Computed values

SrW0.75Cr0.25O4 (I41/a), random alloy / DFT (r2SCAN) / formation enthalpy -2.80 eV per atom
CuPt-ordered InSb₀.₅As₀.₅ / r2SCAN+rVV10 / formation enthalpy -0.25 eV per atom
trigonal ordered CoSe₀.₅S₁.₅ (No. 164) / r2SCAN+rVV10 / formation enthalpy -0.35 eV per atom
Na2B12I12 (P-1) / r2SCAN+rVV10 / formation enthalpy -0.41 eV per atom
rutile molybdenum dioxide (No. 136) / r2SCAN+U / formation enthalpy -2.05 eV per atom; vs experiment: formation enthalpy -130 kcal/mol (tetragonal, TiO2 type, 298 K)
monoclinic AsTeSe₄ (No. 12) / r2SCAN+rVV10 / formation enthalpy 0.01 eV per atom
monoclinic bismuth copper sulfide (Bi₅Cu₄S₁₀) (No. 12) / DFT (r2SCAN) / formation enthalpy -0.36 eV per atom
triclinic C₁₈H₄CuF₁₀N₂O₄ (No. 2) / r2SCAN+rVV10 / formation enthalpy -0.65 eV per atom
Ag2CdGeS4 (Pmn21) / DFT (r2SCAN) / formation enthalpy -0.45 eV per atom
trigonal Sb₃SI₄Cl₃ (No. 156) / r2SCAN+rVV10 / formation enthalpy -0.57 eV per atom
CaₓLa₁₋ₓNi₂Ge₂ (x = 0.5) (No. 139), random solid solution / DFT (r2SCAN) / formation enthalpy -0.63 eV per atom
In0.625V0.375N (P63mc), random alloy / DFT (r2SCAN) (remark: The cell didn't keep the structure that is given, since its atoms moved up to 0.9 Å from their sites, so its values are those of a distorted form) / formation enthalpy -0.33 eV per atom
wurtz-stannite Cu₂MgSiS₄ / DFT (r2SCAN) / formation enthalpy -0.85 eV per atom
LiNb0.75Ta0.25O3 (R3c), random alloy / DFT (r2SCAN) / formation enthalpy -2.83 eV per atom
Co₂₁Ga₁.₅Hf₀.₅B₆ (No. 225), random solid solution / DFT (r2SCAN) / formation enthalpy -0.14 eV per atom
GdAlₓGa₁₋ₓO₃ (x = 0.875) (No. 62), random solid solution / DFT (r2SCAN) / formation enthalpy -3.50 eV per atom
BaAu2Bi4 (Cmmm) / r2SCAN+rVV10 / formation enthalpy -0.33 eV per atom
triclinic lanthanum zirconium oxide (La₄Zr₃O₁₂) (No. 1) / DFT (r2SCAN) / formation enthalpy -3.72 eV per atom
Hf3ZrN4 (P63/mmc) / DFT (r2SCAN) / formation enthalpy -1.91 eV per atom
CoₓMg₁₋ₓCrO₄ (x = 0.75) (No. 63), random solid solution / r2SCAN+U / formation enthalpy -1.74 eV per atom
Cu₂Zn₀.₀₈₃Mg₀.₉₁₇SiSe₄ (No. 31), random solid solution / DFT (r2SCAN) / formation enthalpy -0.63 eV per atom
Ti5Ge0.75Si2.25 (P63/mcm), random alloy / DFT (r2SCAN) / formation enthalpy -0.79 eV per atom
HfₓZr₁₋ₓS₃ (x = 0.733) (No. 11), random solid solution / r2SCAN+rVV10 / formation enthalpy -1.41 eV per atom
MgWₓMo₁₋ₓO₄ (x = 0.75) (No. 13), random solid solution / DFT (r2SCAN) / formation enthalpy -2.61 eV per atom
MnSbTe4 (C2/m) / r2SCAN+rVV10 / formation enthalpy -0.20 eV per atom
PbₓZn₁₋ₓTe (x = 0.633) (No. 225), random solid solution / r2SCAN+rVV10 (remark: The cell didn't keep the structure that is given, since its atoms moved up to 1.5 Å from their sites, so its values are those of a distorted form) / formation enthalpy -0.38 eV per atom
ZnₓMg₁₋ₓGeP₂ (x = 0.625) (No. 122), random solid solution / DFT (r2SCAN) / formation enthalpy -0.32 eV per atom
monoclinic chromium iridium telluride (CrIrTe₄) (No. 12) / r2SCAN+rVV10 / formation enthalpy -0.30 eV per atom
monoclinic Tl₂FeCl₂F₂ (No. 12) / r2SCAN+U+rVV10 / formation enthalpy -1.73 eV per atom
rhombohedral strontium rhodium oxide (Sr₄RhO₆) (No. 167) / DFT (r2SCAN) / formation enthalpy -2.51 eV per atom
ZnTe₁₋ₓSₓ (x = 0.889) (No. 216), random solid solution / r2SCAN+rVV10 / formation enthalpy -0.90 eV per atom
Ba4PN (P2/m) / r2SCAN+rVV10 / formation enthalpy -0.77 eV per atom